Calculated properties

SevenNet-0 (machine-learned potential) gives RuMoWO9 (space group #99) a volume of 14.3 Å³ per atom.